First-principles data

We ran DFT-PBEsol on Mn2Ta2CSi2 (space group I4/mmm) and found that its compression modulus is 233 GPa.